{"compound": "Ga0.1In0.9TaO4", "space_group": "P2/c", "system": "random alloy", "method": "HSE06", "theoretical band gap with spin-orbit coupling [eV]": 5.30, "theoretical least direct gap [eV]": 5.59, "theoretical gap bowing [eV]": 0.07}
{"compound": "NH4CsF2", "space_group": "Pnma", "system": "H vacancy, site 8d at 0.17 0.55 0.44", "method": "r2SCAN with HSE06 band edges", "transition level above valence band (+1/0) [eV]": 2.94, "transition level below conduction band (+1/0) [eV]": 4.78, "transition level above valence band (0/-1) [eV]": 3.25, "transition level below conduction band (0/-1) [eV]": 4.47}
{"compound": "Sr4CaO5", "space_group": "I4/m", "system": "(110) surface, ending in SrO over SrO and CaO, from the bulk band edges", "method": "r2SCAN", "ionization potential [eV]": 3.7}
{"compound": "SrAlSi", "space_group": "P-6m2", "system": "(10-10) surface, ending in half a plane of Sr over Si", "method": "r2SCAN", "work function [eV]": 2.7}
{"compound": "In1 Si1 Te3", "space_group": "C2/m", "system": "F_Te, 8j position, fractional coordinates 0.24, 0.17, 0.74, at the defect's most favourable allowed chemical potentials", "method": "r2SCAN+rVV10 with HSE06 band edges", "formation energy with Fermi level in mid gap [eV]": 0.77}
{"compound": "N4 Ti1 Zr3", "space_group": "R-3m", "system": "neutral V_N, N-rich chemical potential, lattice site 6c, frac. coords. [0, 0, 0.13]", "method": "r2SCAN", "unrelaxed formation energy [eV]": 3.51, "change of net moment [μB]": 0.0}
{"compound": "In4 O12 Sn3(01-1) surface", "space_group": "P1", "system": "top layer O, then O and 3 O, from the bulk band edges", "method": "HSE06", "electron affinity [eV]": 5.2}
{"compound": "β-platinum dioxide", "space_group": "Pnnm", "system": "V_Pt", "method": "r2SCAN with HSE06 band edges", "remark": "further charges may be stable", "transition level above valence band (-1/-2) [eV]": 1.49, "transition level below conduction band (-1/-2) [eV]": 0.55, "transition level above valence band (-2/-3) [eV]": 1.73, "transition level below conduction band (-2/-3) [eV]": 0.31}
{"compound": "LaOS", "space_group": "Cmce", "system": "(311) surface, ending in O2S over La4S2, from the bulk band edges", "method": "r2SCAN", "electron affinity [eV]": 2.6}
{"compound": "GaO (gallium monoxide)", "space_group": "P4_12_12", "system": "neutral V_O, O-rich conditions", "method": "r2SCAN", "unrelaxed formation energy [eV]": 5.14, "change of net moment [μB]": 0.0}
{"compound": "Au1 Ga1 S2", "space_group": "Cc", "system": "Au_i", "method": "HSE06", "transition level above valence band (+1/-1) [eV]": 1.61, "transition level below conduction band (+1/-1) [eV]": 0.53}
{"compound": "4H-SiC", "space_group": "P63mc", "system": "P on C's site next to Ti on Si's site", "method": "HSE06", "binding energy (positive if they attract) (Fermi level at the valence band's top) [eV]": 0.48, "binding energy (positive if they attract) (Fermi level at mid-gap) [eV]": 0.48, "binding energy (positive if they attract) (Fermi level at the conduction band's bottom) [eV]": 1.15, "binding energy (positive if they attract) (between neutral defects) [eV]": 1.27}
{"compound": "cuprite cuprous oxide", "system": "migration of the C interstitial, charge state 0", "method": "RPA+ on HSE06's orbitals", "remark": "In r2SCAN the search met a form with two or more host atoms on other elements' sites, 1.3 eV under the path's top; In earlier runs, with structures that HSE06 relaxed itself, its barrier was 2.17 eV, so r2SCAN's may not suit this or the later methods; this method missed its lab check", "migration barrier (in all three dimensions) [eV]": 1.95}
{"compound": "Hg3(BO3)2 (mercury(II) orthoborate)", "space_group": "R-3c", "system": "neutral V_O, O-rich conditions", "method": "r2SCAN+rVV10", "unrelaxed formation energy [eV]": 4.98, "change of net moment [μB]": 0.0}
{"compound": "Tl4SiS4", "space_group": "Cc", "system": "Br on S's site, site 4a at 0.35 0.35 0.63, in the growth that favours it most", "method": "r2SCAN+rVV10 with HSE06 band edges", "formation energy with Fermi level at valence band top (charge +1) [eV]": -0.64, "formation energy with Fermi level at valence band top (charge -1) [eV]": 2.98}
{"compound": "BaAl(BO3)F2 (BABF)", "space_group": "P-62c", "system": "V_B", "method": "DD-RSH-CAM", "remark": "further charges may be stable", "transition level above valence band (+2/+1) [eV]": 3.44, "transition level below conduction band (+2/+1) [eV]": 7.51, "transition level above valence band (+1/-1) [eV]": 4.97, "transition level below conduction band (+1/-1) [eV]": 5.98, "transition level above valence band (-1/-3) [eV]": 6.32, "transition level below conduction band (-1/-3) [eV]": 4.64}
{"compound": "O6 Sc3 Y1", "space_group": "Ia-3", "system": "Mg_Y", "method": "DD-RSH-CAM", "transition level above valence band (+2/+1) [eV]": 1.54, "transition level below conduction band (+2/+1) [eV]": 5.53, "transition level above valence band (+1/0) [eV]": 1.54, "transition level below conduction band (+1/0) [eV]": 5.52, "transition level above valence band (0/-1) [eV]": 1.82, "transition level below conduction band (0/-1) [eV]": 5.24}
{"compound": "Ca2SiS4 (calcium thiosilicate)", "space_group": "Pnma", "system": "Pm_Ca, crystallographic site 4c, frac. coords. [0.23, 0.25, 0.48]", "method": "r2SCAN with HSE06 band edges", "remark": "further charges may be stable; 4f levels left out", "transition level above valence band (+1/0) [eV]": 3.37, "transition level below conduction band (+1/0) [eV]": 0.88}
{"compound": "Ge1 Rh3 Y2(0001) surface", "space_group": "R-3m", "system": "top layer Ge, then Y and, on the other side, top layer Y, then 3 Rh", "method": "r2SCAN", "mean surface energy [J/m²]": 1.75, "mean tensile surface stress averaged over directions [N/m]": 3.9}
{"compound": "La2 Mg1 Te5 Zn1", "space_group": "Cmc2_1", "system": "V_La, site 4a: 0 0.11 0", "method": "r2SCAN+rVV10 with HSE06 band edges", "remark": "further charges may be stable", "zero phonon line (electron capture at charge -2) [eV]": 0.78, "relaxation energy (electron capture at charge -2) [eV]": 0.20, "mean phonon energy (electron capture at charge -2) [meV]": 17, "lower bound on the Huang Rhys factor (electron capture at charge -2)": 11.4, "classical barrier to nonradiative capture (electron capture at charge -2) [eV]": 0.44, "emission peak if radiative (electron capture at charge -2) [eV]": 0.58}
{"compound": "β-silicon nitride", "system": "Br_N, Wyckoff position 2c at (1/3, 2/3, 0.25)", "method": "r2SCAN with HSE06 band edges", "remark": "further charges may be stable", "zero phonon line (hole capture at charge 0) [eV]": 3.15, "relaxation energy (hole capture at charge 0) [eV]": 1.07, "mean phonon energy (hole capture at charge 0) [meV]": 74, "classical barrier to nonradiative capture (hole capture at charge 0) [eV]": 1.01, "emission peak if radiative (hole capture at charge 0) [eV]": 2.08, "emission width at 300 K (hole capture at charge 0) [eV]": 0.70}
{"compound": "Al1 Ga1 N2", "space_group": "Pmc2_1", "system": "O_N, 2b site (0.5, 0.34, 0.87), under growth conditions most favorable to the defect", "method": "r2SCAN with HSE06 band edges", "remark": "further charges may be stable", "formation energy with Fermi level in mid gap [eV]": 0.32}
{"compound": "rock-salt rubidium chloride", "system": "migration of the Cl vacancy, charge state +1", "method": "CCSD(T) embedded in RPA+", "migration barrier (one hop, over the shortest distance, 4.68 Å) [eV]": 0.69}
{"compound": "CdS (cadmium sulfide)", "space_group": "P6_3mc", "system": "S_i", "method": "r2SCAN+rVV10 with HSE06 band edges", "transition level above valence band (+2/+1) [eV]": 0.27, "transition level below conduction band (+2/+1) [eV]": 1.90, "transition level above valence band (+1/0) [eV]": 0.60, "transition level below conduction band (+1/0) [eV]": 1.57}